Computed values

Calculations on the reaction Si(nPr)(OMe)3 → C6H15O3Si* + H* (by C-H scission, on the surface's metal atoms; Si(nPr)(OMe)3 = trimethoxy(propyl)silane) on pristine cubic TaN(100), distorted (surface cell area 1.54 nm²) with rev-vdW-DF2//r²SCAN+rVV10 (remark: not checked against measurements; a structure isn't fully relaxed; its electronic state is in doubt; the ideal slab's distortion is peculiar to this cell) yield a reaction energy (from the separated reactants to the adsorbed products) of -2.99 eV.

Calculations on the reaction [C7H8N]* + MoO2Cl2 → Cl* + [C7H8N]MoO2Cl at a full inhibitor layer of p-toluidine (bound by toluidine → C7H8N* + ½ H2; 5.6 per nm²), less one molecule per cell, on clean TiN (100) facet (surface cell area 1.78 nm²) with optB88-vdW//r²SCAN+rVV10 (remark: not checked against measurements) yield a reaction energy (from the separated reactants to the separated products) of 0.10 eV.

With optB88-vdW//r²SCAN+rVV10, we obtain for the reaction [C5H5N]* + Ru(tmm)(CO)3 → [C5H5N]Ru(tmm)(CO)2* + CO (Ru(tmm)(CO)3 = tricarbonyl(trimethylenemethane)ruthenium) at a full inhibitor layer of pyridine (bound by pyridine → C5H4N* + H*; 2.0 per nm²) on amorphous MoO3 with 4.1 OH/nm² (model of the native oxide on Mo) (surface cell area 1.46 nm²) (remark: not checked against measurements; a structure isn't fully relaxed; one patch of a glass that a learned potential made) a reaction energy (from the separated reactants to the adsorbed products) of 0.76 eV.

With optB88-vdW//r²SCAN+rVV10, we obtain for the reaction HfCp2Me2 → C12H15Hf* + H* (by C-H scission; HfCp2Me2 = bis(cyclopentadienyl)dimethylhafnium) at a full inhibitor layer of bis(dimethylamino)dimethylsilane (bound by SiMe2(NMe2)2 → SiC6H17N2* + ½ H2; 1.9 per nm²) on clean (0001) facet of Ru (surface cell area 1.57 nm²) (remark: not checked against measurements; the inhibitors move aside, over an unknown barrier) a reaction energy (from the separated reactants to the adsorbed products) of 0.33 eV.

Calculations on the reaction Ru(tmm)(CO)3 → C7H5O3Ru* + H* (by C-H scission, and then H2O leaves to the gas; Ru(tmm)(CO)3 = tricarbonyl(trimethylenemethane)ruthenium) at a full inhibitor layer of 3-hexyne (bound by hexyne + H* → C6H11*; 2.8 per nm²), less one molecule per cell, on OH-terminated wz-CoO(0001), 5.7 bridge-bonded OH per nm², a model for cobalt's native oxide (surface cell area 1.40 nm²) with rev-vdW-DF2//r²SCAN+rVV10 (remark: not checked against measurements; this method nearly closes the oxide's gap) yield a reaction energy (from the separated reactants to the adsorbed products) of 0.15 eV and a reaction energy (from the separated reactants to the separated products) of 0.93 eV.

Calculations on the reaction MoCl5 → MoCl4* + Cl* at a full inhibitor layer of butanethiol (bound by BuSH → C4H9S* + ½ H2; 5.3 per nm²) on W(110), with half a layer of O in threefold hollows (2×1) (1.70 nm² cell) with rev-vdW-DF2//r²SCAN+rVV10 (remark: not checked against measurements; a product has no bond to the surface, and might desorb; includes a rearrangement of the surface; the inhibitors move aside, over an unknown barrier) yield a reaction energy (from the separated reactants to the adsorbed products) of -0.35 eV.

With optB88-vdW//r²SCAN+rVV10, we obtain for the reaction HfCp2Me2 → Hf(C5H5)2Me* + Me* (HfCp2Me2 = bis(cyclopentadienyl)dimethylhafnium) at a full inhibitor layer of pyridine (bound by pyridine → C5H4N* + ½ H2; 4.7 per nm²), less one molecule per cell, on clean (111) facet of Cu (surface cell area 1.48 nm²) (remark: not checked against measurements) a reaction energy (from the separated reactants to the adsorbed products) of 0.24 eV.

Calculations on the reaction OH* + OctPO3H2 → C8H18O3P* + H2O (with further changes of bonds; OctPO3H2 = octylphosphonic acid) on a-HfO2 with an OH site density of 6.7 sites/nm² (surface cell area 2.39 nm²) with ωB97M-V//r²SCAN+rVV10 (remark: not checked against measurements; one patch of a glass that a learned potential made; other bonds change too) yield a reaction energy (from the separated reactants to the separated products) of -2.67 eV.

With ωB97M-V//r²SCAN+rVV10, we obtain for the reaction RuCp2 → Ru(C5H5)* + C5H5* (opening one of the surface's Si-O bonds; RuCp2 = bis(cyclopentadienyl)ruthenium) on Si-CH3-terminated amorphous SiO2 (4.1 groups per nm²) (surface cell area 1.45 nm²) (remark: not checked against measurements; may include the release of crowding strain; one patch of a glass that a learned potential made; the slab may have a lower form) a reaction energy (from the separated reactants to the adsorbed products) of 3.75 eV.

With HSE06-D3(BJ)//r²SCAN+rVV10 with a CCSD(T) cluster correction, we obtain for the reaction O-H* + MoCl5 → O-MoCl4* + HCl on Si(100)-(2×1):OH,H (one pair per dimer, OH confined to one side of the dimer row) (surface cell area 1.18 nm²) (remark: not checked against measurements; other bonds change too) a reaction energy (from the separated reactants to the adsorbed products) of -1.34 eV, a reaction energy (from the separated reactants to the separated products) of -1.03 eV and a desorption energy of the gaseous product of 0.32 eV.

Calculations on the reaction Ru(chd)(CO)3 → Ru(chd)(CO)2* + CO* (Ru(chd)(CO)3 = tricarbonyl(1,3-cyclohexadiene)ruthenium) on non-crystalline RuO2 skin on Ru(0001) carrying 3.8 OH groups per nm² (native oxide of ruthenium, modelled) (surface cell area 1.57 nm²) with rev-vdW-DF2//r²SCAN+rVV10 (remark: not checked against measurements; its electronic state is in doubt; one patch of a glass that a learned potential made) yield a reaction energy (from the separated reactants to the adsorbed products) of -0.59 eV.

Calculations on the reaction Ru(PhEt)* + H2 → Ru(PhEt)(H2) (which leaves the surface, with the co-reactant's H-H bond parted) on amorphous Si3N4 with 4.3 NH2 and 4.3 NH per nm², carrying the product of Ru(PhEt)(Et-chd) → Ru(PhEt)* + Et-chd (surface cell area 1.16 nm²) with rev-vdW-DF2//r²SCAN+rVV10 (remark: not checked against measurements; its edge-sharing tetrahedra may be unusually reactive; one patch of a glass that a learned potential made; the precursor's own reaction is doubtful; the reference surface relaxed to a lower form; the slab has a lower form; the surface rearranged as it relaxed) yield a reaction energy (from the separated reactants to the adsorbed products) of -0.31 eV.

Calculations on the reaction C5H4N* + H2O → pyridine + OH* at a full inhibitor layer of pyridine (bound by pyridine → C5H4N* + H*; 3.8 per nm²) on bare C54-TiSi2(001) slab (surface cell area 1.57 nm²) with rev-vdW-DF2//r²SCAN+rVV10 (remark: r2SCAN+rVV10 missed its lab check on layers' densities and losses; other bonds change too; the slab has a lower form) yield a reaction energy (from the separated reactants to the adsorbed products) of -1.68 eV, a reaction energy (from the separated reactants to the separated products) of -0.25 eV and a desorption energy of the gaseous product of 1.43 eV.

Calculations on the reaction MoCl5 → MoCl4* + Cl* at a full inhibitor layer of (dimethylamino)trimethylsilane (bound by SiMe3(NMe2) → SiC4H12N* + CH3*; 1.1 per nm²) on bare WC(0001), ending in W (0.88 nm² cell) with optB88-vdW//r²SCAN+rVV10 (remark: not checked against measurements; other bonds change too) yield a reaction energy (from the separated reactants to the adsorbed products) of -4.54 eV.

Calculations on the reaction O-[C5H13O2Si]* + HfCl4 → O-HfCl3* + [C5H13O2Si]Cl at a full inhibitor layer of trimethoxy(propyl)silane (bound by Si(nPr)(OMe)3 + H* → SiC5H13O2* + CH4O; 2.0 per nm²), less one molecule per cell, on W native oxide, modeled as a-WO3 with 4.1 OH/nm² (surface cell area 1.46 nm²) with HSE06-D3(BJ)//r²SCAN+rVV10 (remark: not checked against measurements; one patch of a glass that a learned potential made) yield a reaction energy (from the separated reactants to the separated products) of -0.05 eV.

With HSE06-D3(BJ)//r²SCAN+rVV10, we obtain for the reaction [C6H5O3P]H* + MoCl5 → [C6H5O3P]MoCl4* + HCl at a full inhibitor layer of phenylphosphonic acid (bound by PhPO3H2 + OH* → PC6H6O3* + H2O; 3.6 per nm²) on a-Al2O3 with an OH site density of 7.2 sites/nm² (surface cell area 1.11 nm²) (remark: not checked against measurements; a chelated product may be lower; one patch of a glass that a learned potential made; the slab has a lower form) a reaction energy (from the separated reactants to the separated products) of 0.39 eV.